Simulation summary

Task: estimate the RPBE//r2SCAN+rVV10 result for the reaction O-H* + SiHCl3 → O-SiHCl2* + HCl (first ligand exchange) on OH-covered a-SiO2 with 4.1 OH nm⁻² (lateral cell area of 1.45 nm²) (remark: not checked against measurements; one patch of a glass that a learned potential made).
Answer: E_ads of the unreacted molecule (negative = bound) 0.32 eV, energy of reaction between isolated reactants and isolated products 0.03 eV, energy change from the separated reactants to the separated products, at the energetically preferred site found -0.04 eV, reaction energy ΔE, separated reactants → adsorbed products (before desorption) 0.08 eV and product desorption energy -0.05 eV

Task: estimate the ωB97M-V//r2SCAN+rVV10 with a CCSD(T) cluster correction result for the reaction GeH4(g) + H* → GeH3* + H2(g) (exchange with a surface group; the molecule's Ge atom gives one of its own H atoms to the leaving group, and takes the surface's) at a surface Si atom at a step's edge on stepped H-covered Si(001)-(2×1) with SB steps of the nonrebonded type (lateral cell area of 4.73 nm²) (remark: not checked against measurements).
Answer: E_ads of the unreacted molecule (negative = bound) -0.26 eV, energy of reaction between isolated reactants and isolated products -0.16 eV, reaction energy ΔE, separated reactants → adsorbed products (before desorption) -0.20 eV and product desorption energy 0.04 eV